Calculated properties

Crystal; Case; Theory; Remark; Result
gaseous MoH2(EtCp)2; 10 Pa in 100 Pa of N2; unimolecular rate theory on ωB97M-V//PBE0-D3(BJ); "this method missed its lab check on main-group rates; the fastest channel needs a change of spin, so may be far slower"; "log10 of the upper limit to the total single-step unimolecular decomposition rate in s⁻¹ at 100 °C 2.9; log10 of the upper limit to the total single-step unimolecular decomposition rate in s⁻¹ at 200 °C 5.8; log10 of the upper limit to the total single-step unimolecular decomposition rate in s⁻¹ at 300 °C 6.7; log10 of the upper limit to the total single-step unimolecular decomposition rate in s⁻¹ at 400 °C 6.8"
AlN with an amorphous structure; reaction Al-N + NH3 → Al-NH2 + H-N of one molecule with one Al-N bond, at one 1.9 Å bond picked as typical, with the attacked Al bonded to 4 N, and the leaving N to 4 Al at angles of 112°, 116° and 121° to the bond; r²SCAN on r²SCAN+rVV10 geometries; "the same calculation in r2SCAN+rVV10 missed its lab check on reaction energies; a learned potential made the glass; other bonds change too; the search is unsure in glasses with a metal; the attacked bond doesn't fully break"; product-state energy with the free molecule plus empty glass as the zero of energy (negative = more stable) 2.06 eV
beta-gallium oxide; point defect Fe_i, charge +1, 3 unpaired electrons, no free-carrier scattering, 1e20 defects/cm³, averaged over directions; PBEsol (partly with r²SCAN force constants) + T-matrix and Boltzmann transport; "the same calculation in r2SCAN missed its lab check on dopants that give free carriers; the defect's scattering is probably a little low; leaves out scattering by the defect's spin or reorientation; rough, as an atom is too loosely held to be harmonic"; "phonon thermal conductivity at 200 K 18.6 W/mK; phonon thermal conductivity at 400 K 9.85 W/mK; phonon thermal conductivity at 600 K 6.81 W/mK"
5-layer stack of MoS2 in AbA BaB AcA CaC AcA stacking; sites lettered from the bottom, anions in capitals; rev-vdW-DF2 with spin-orbit coupling; not checked against measurements; "CB edge position (0.53 of the way from the zone centre to K) vs. top vacuum level -4.637 eV; proportion of the conduction-band-edge state localised in layer 1 from the bottom 15 %; proportion of the conduction-band-edge state localised in layer 2 from the bottom 39 %; proportion of the conduction-band-edge state localised in layer 3 from the bottom 27 %; proportion of the conduction-band-edge state localised in layer 4 from the bottom 14 %; proportion of the conduction-band-edge state localised in layer 5 from the bottom 5 %"